DFT results

Calculations on a C atom (in C6H16HfN2; bonded to 2 H, N and C; one of 2 alike) of the adsorbed product of the step O-H* + O-Hf(NEtMe)3* → (O)2Hf(NEtMe)2* + HNEtMe (earlier: Hf(NEtMe)4 binds at O-H and loses NEtMe as HNEtMe) on SiO2(101) (α-cristobalite, single SiOH: 4.9 nm⁻²) (surface coverage 0.61 nm⁻²) with PBEsol ΔSCF on r²SCAN+rVV10 geometries (remark: not checked against measurements; the product may have lower forms) yield a core-level C 1s binding-energy shift (relative to C bonded to 2 H, N and C in gaseous Hf(NEtMe)4) of 0.32 eV.